Calculated properties

TASK run on V_As–F complex near the Al2O3/cation-terminated In0.5Ga0.5As(001) interface, In0.5Ga0.5As side, 4.9 Å from interface 1, i.e. the upper (001) face of In0.5Ga0.5As with cation termination meeting Al2O3 (remark: one site in one model; includes a wider rearrangement of the stack; the same calculation in HSE06 missed its lab check) finished: defect transition level (+2/0) above EV of In0.5Ga0.5As = 0.18 eV